Calculated properties

half-Heusler MgNiBi [F-43m], at 1 GPa by PBE → lattice parameter along the a axis 6.246 Å, mass density 7.960 g/cc, average distance from each atom to its closest neighbor 2.704 Å, shortest center-to-vertex distance in the Bi coordination polyhedron 2.704 Å, distance from Bi to its farthest first-shell neighbor 2.704 Å, ΔV/V0 -1.463 % [expt.: MgNiBi (MgAgAs type, F-43m) at ambient pressure: a = 6.162 Å]
HfZrSnS6 [P3m1], +2.25% biaxial strain in the (0001) plane by HSE06@PBE → computed lowest direct bandgap 2.526 eV
ordered CuIn0.5Al0.5Te2 [I-4], +2.4% uniaxial strain along [110] by optB88-vdW → electron effective mass m* 0.05 m_0
stishovite (silica) [P42/mnm], +4.5% shear strain between [001] and [110] by LDA → average distance from each atom to its closest neighbor 1.748 Å, shortest center-to-vertex distance in the O coordination polyhedron 1.733 Å, distance from O to its farthest first-shell neighbor 1.802 Å
YSc2Al2N5 [R3m], R3m order with 20% unlike pairs by PBEsol → lattice parameter along the a axis 3.114 Å, c 38.05 Å, mass density 4.722 g/cc, average distance from each atom to its closest neighbor 2.178 Å
InGaSe2 [R3m] by PET-MAD-S 1.6+D3(BJ) (machine-learned potential) (remark: without LO-TO splitting) → maximum zone-center phonon frequency (no LO-TO splitting) 268 cm⁻¹
Cr2MnSb3 [P-3m1] by SevenNet-0 (machine-learned potential) → frequency of the lowest Γ-point optical mode (negative values denote imaginary frequencies) 53.92 cm⁻¹
ordered In0.5Ga0.5AlO3 [Cm], +1.5% biaxial strain in the (100) plane by PBEsol → lattice parameter along the a axis 12.26 Å, lattice parameter b 3.133 Å, c 5.931 Å, mass density 5.012 g/cc, average distance from each atom to its closest neighbor 1.839 Å, shortest center-to-vertex distance in the Al coordination polyhedron 1.760 Å
Ca3Hf3Pb2C2 [P-4m2] by SCAN (remark: doubtful: it includes the strain energy of another functional's geometry) → ΔEf -0.35 eV/atom
RbLaSn2O6 [I-42m] by LDA (remark: doubtful: it includes the strain energy of another functional's geometry) → ΔEf -2.42 eV/atom
ordered Ga0.5Al0.5P0.5Sb0.5 [I212121] by SevenNet-0+D3(BJ) (machine-learned potential) → mean atomic volume 24.0 Å^3/atom
zincblende zinc sulphide [F-43m], +1% biaxial strain in the (111) plane by PBE0@PBE → computed lowest direct bandgap 3.933 eV [expt.: unstrained ZnS (sphalerite, F-43m): band gap = 3.6 eV]